First-principles data

[r2SCAN] O vacancy with added H near the amorphous SiO2/amorphous InGaZnO4 interface (model 2), within non-crystalline InGaZnO4, 6.4 Å from interface no. 2 (remark: one site in one model; the passivant doesn't stay bonded at the defect; this method missed its lab check): r(O-H) at charge +3 = 0.967 Å, harmonic O-H bond-stretching frequency, q = +3 = 3734 1/cm, anharmonically corrected O-H stretching frequency, q = +3 = 3560 1/cm, harmonic O-D stretch wavenumber at charge state +3 = 2718 1/cm, anharmonic stretch wavenumber of the O-D bond, charge +3 = 2626 1/cm
[r2SCAN] an O vacancy with added 2 H near the interface of amorphous HfO2 on amorphous InGa3Zn2O8, 1.4 Å into the amorphous InGa3Zn2O8 from interface 1 (remark: one site in one model; the passivant doesn't stay bonded at the defect; this method missed its lab check): r(O-H) at charge +4 = 1.008 Å, harmonic O-H bond-stretching frequency, q = +4 = 2867 1/cm, anharmonically corrected O-H stretching frequency, q = +4 = 2347 1/cm, harmonic O-D stretch wavenumber at charge state +4 = 2087 1/cm, anharmonic stretch wavenumber of the O-D bond, charge +4 = 1827 1/cm